{"formula": "Pt-Au compound PtAu₄", "sg": "Immm, no. 71", "xc": "r2SCAN+rVV10", "volume [Å³/atom]": 16.8}